Simulation summary

Compound & Space group & Functional & Result \\
\hline
Nb3Ge & I-4 & r²SCAN & V$_{zz}$(Ge) 6.17 ×10²¹ V/m²; electric field gradient asymmetry η at the germanium nucleus 0.40; magnitude of C$_{Q}$(Ge) 29.2 MHz; highest nuclear quadrupole resonance frequency of germanium 4.81 MHz \\
Hf$_{4}$NbC$_{4}$ & I4/m & r²SCAN & ρλ figure of merit along the worst transport axis 16.4 ×10⁻¹⁶ Ω m² \\
Ir$_{2}$VGa & I4/mmm & r²SCAN & average atomic basin volume of iridium from Bader analysis 18.0 Å³; average atomic basin volume of vanadium from Bader analysis 8.8 Å³; average atomic basin volume of gallium from Bader analysis 10.5 Å³ \\
MgNi4O8 & R-3m & r²SCAN+U shifted to the HSE06 gap & n(0) 2.57; electronic dielectric constant 6.62; refractive index at 589 nm 2.85; birefringence in the long-wavelength limit 0.349; Δn at 589 nm 0.464; direct absorption onset at α = 1 μm⁻¹ 2.71 eV \\